1. PaNiGa intermetallic (space group F-43m, cubic), temperature: 300: Boltzmann equation in PET-OMat (on a structure that the potential relaxed and DFT didn't) average lattice thermal conductivity at 300 K from the Boltzmann transport equation with a machine-learned potential 6.00 W m⁻¹ K⁻¹, maximum directional lattice thermal conductivity κ_lat at T = 300 K (BTE with MLIP force constants) 6.00 W m⁻¹ K⁻¹, lattice contribution to the thermal conductivity at 300 K, minimized over direction (Boltzmann equation, ML interatomic potential) 6.00 W m⁻¹ K⁻¹, lattice thermal conductivity anisotropy ratio κ_max/κ_min at 300 K (BTE, machine-learned potential) 1.00, average isotopically pure lattice thermal conductivity at 300 K (BTE, machine-learning potential) 6.10 W m⁻¹ K⁻¹, avg. phonon linewidth/frequency (300 K, BTE, ML potential) 1.5 %
2. Sr2BiPO6 (space group Cmc2_1, orthorhombic), temperature: 300: Boltzmann equation in PET-MAD, on a structure that the potential relaxed and DFT didn't average lattice thermal conductivity at 300 K from the Boltzmann transport equation with a machine-learned potential 1.59 W m⁻¹ K⁻¹, maximum directional lattice thermal conductivity κ_lat at T = 300 K (BTE with MLIP force constants) 2.85 W m⁻¹ K⁻¹, lattice contribution to the thermal conductivity at 300 K, minimized over direction (Boltzmann equation, ML interatomic potential) 0.72 W m⁻¹ K⁻¹, lattice thermal conductivity anisotropy ratio κ_max/κ_min at 300 K (BTE, machine-learned potential) 3.95, average isotopically pure lattice thermal conductivity at 300 K (BTE, machine-learning potential) 1.59 W m⁻¹ K⁻¹, avg. phonon linewidth/frequency (300 K, BTE, ML potential) 3.9 %
3. YVO4 (space group I41/amd), temperature: 300, grain: 20: Boltzmann equation in PET-MAD, on a structure that the potential relaxed and DFT didn't average lattice thermal conductivity at 300 K from the Boltzmann transport equation with a machine-learned potential 9.34 W m⁻¹ K⁻¹, maximum directional lattice thermal conductivity κ_lat at T = 300 K (BTE with MLIP force constants) 13.19 W m⁻¹ K⁻¹, lattice contribution to the thermal conductivity at 300 K, minimized over direction (Boltzmann equation, ML interatomic potential) 7.41 W m⁻¹ K⁻¹, lattice thermal conductivity anisotropy ratio κ_max/κ_min at 300 K (BTE, machine-learned potential) 1.78, average isotopically pure lattice thermal conductivity at 300 K (BTE, machine-learning potential) 9.36 W m⁻¹ K⁻¹, avg. phonon linewidth/frequency (300 K, BTE, ML potential) 1.7 %; vs lab value: thermal conductivity = 7 W/(m K) (single crystal, along a, undoped, approximate literature average)
4. SrTm2UO7 (strontium thulium uranium oxide) (space group Cmcm, orthorhombic), temperature: 300: Boltzmann equation in PET-OMat, on a structure that the potential relaxed and DFT didn't average lattice thermal conductivity at 300 K from the Boltzmann transport equation with a machine-learned potential 1.70 W m⁻¹ K⁻¹, maximum directional lattice thermal conductivity κ_lat at T = 300 K (BTE with MLIP force constants) 1.88 W m⁻¹ K⁻¹, lattice contribution to the thermal conductivity at 300 K, minimized over direction (Boltzmann equation, ML interatomic potential) 1.52 W m⁻¹ K⁻¹, lattice thermal conductivity anisotropy ratio κ_max/κ_min at 300 K (BTE, machine-learned potential) 1.23, average isotopically pure lattice thermal conductivity at 300 K (BTE, machine-learning potential) 1.70 W m⁻¹ K⁻¹, avg. phonon linewidth/frequency (300 K, BTE, ML potential) 5.6 %
5. Li2CaSiS4 (space group I-42m, tetragonal), temperature: 300: Boltzmann equation in PET-MAD, on a structure that the potential relaxed and DFT didn't average lattice thermal conductivity at 300 K from the Boltzmann transport equation with a machine-learned potential 2.55 W m⁻¹ K⁻¹, maximum directional lattice thermal conductivity κ_lat at T = 300 K (BTE with MLIP force constants) 2.80 W m⁻¹ K⁻¹, lattice contribution to the thermal conductivity at 300 K, minimized over direction (Boltzmann equation, ML interatomic potential) 2.05 W m⁻¹ K⁻¹, lattice thermal conductivity anisotropy ratio κ_max/κ_min at 300 K (BTE, machine-learned potential) 1.36, average isotopically pure lattice thermal conductivity at 300 K (BTE, machine-learning potential) 2.59 W m⁻¹ K⁻¹, avg. phonon linewidth/frequency (300 K, BTE, ML potential) 3.1 %
6. Rb3CrN3 (rubidium chromium nitride) (space group C2/m, monoclinic), temperature: 300: Boltzmann equation in PET-OMat, on a structure that the potential relaxed and DFT didn't average lattice thermal conductivity at 300 K from the Boltzmann transport equation with a machine-learned potential 0.77 W m⁻¹ K⁻¹, maximum directional lattice thermal conductivity κ_lat at T = 300 K (BTE with MLIP force constants) 1.02 W m⁻¹ K⁻¹, lattice contribution to the thermal conductivity at 300 K, minimized over direction (Boltzmann equation, ML interatomic potential) 0.59 W m⁻¹ K⁻¹, lattice thermal conductivity anisotropy ratio κ_max/κ_min at 300 K (BTE, machine-learned potential) 1.74, average isotopically pure lattice thermal conductivity at 300 K (BTE, machine-learning potential) 0.79 W m⁻¹ K⁻¹, avg. phonon linewidth/frequency (300 K, BTE, ML potential) 4.8 %
7. Ag2BeSiO4 (space group C222), temperature: 300: Boltzmann equation in PET-MAD, on a structure that the potential relaxed and DFT didn't average lattice thermal conductivity at 300 K from the Boltzmann transport equation with a machine-learned potential 26.27 W m⁻¹ K⁻¹, maximum directional lattice thermal conductivity κ_lat at T = 300 K (BTE with MLIP force constants) 34.06 W m⁻¹ K⁻¹, lattice contribution to the thermal conductivity at 300 K, minimized over direction (Boltzmann equation, ML interatomic potential) 11.06 W m⁻¹ K⁻¹, lattice thermal conductivity anisotropy ratio κ_max/κ_min at 300 K (BTE, machine-learned potential) 3.08, average isotopically pure lattice thermal conductivity at 300 K (BTE, machine-learning potential) 26.47 W m⁻¹ K⁻¹, avg. phonon linewidth/frequency (300 K, BTE, ML potential) 1.0 %
8. Bi2PtTe2Se3 (space group R-3m, rhombohedral), temperature: 300: Boltzmann equation in PET-MAD (on a structure that the potential relaxed and DFT didn't) average lattice thermal conductivity at 300 K from the Boltzmann transport equation with a machine-learned potential 4.40 W m⁻¹ K⁻¹, average isotopically pure lattice thermal conductivity at 300 K (BTE, machine-learning potential) 4.50 W m⁻¹ K⁻¹, avg. phonon linewidth/frequency (300 K, BTE, ML potential) 2.7 %, MFP below which phonons contribute 50% of κ_lat at 300 K (ML potential, BTE) 49.5 nm